Computed values

triclinic Co7AlSi8 [No. 1], distant dopant pair | r2SCAN+rVV10 (remark: doubtful: it includes the strain energy of another functional's geometry) | interaction energy of the pair (negative for attraction): 0.361 eV
tetragonal ordered Mg0.25Zn0.625Cd0.125Se [No. 119], distant dopant pair | PET-OMAD-S (machine-learned potential) | interaction energy of the pair (negative for attraction): -0.028 eV
Pt12HfIn7 [P3m1], far pair | CHGNet 0.3.0 (machine-learned potential) | interaction energy of the pair (negative for attraction): -0.532 eV
Ta4Cr7Mo [C2221], middle pair | SCAN+rVV10 (remark: doubtful: it includes the strain energy of another functional's geometry) | interaction energy of the pair (negative for attraction): -0.047 eV
Cs4Tl2Rh2BrCl11 [P4mm], far pair | PBEsol | interaction energy of the pair (negative for attraction): 0.040 eV
monoclinic In6ZnP5As2 [No. 5], middle pair | LDA (remark: doubtful: it includes the strain energy of another functional's geometry) | interaction energy of the pair (negative for attraction): 0.066 eV
monoclinic ordered Si0.5Ge8.5C [No. 8], middle pair | PET-OMat-S (machine-learned potential) | interaction energy of the pair (negative for attraction): 0.142 eV
orthorhombic Ta7GeCo4 [No. 71], near configuration | HSE06 (remark: doubtful: it includes the strain energy of another functional's geometry) | interaction energy of the pair (negative for attraction): -0.236 eV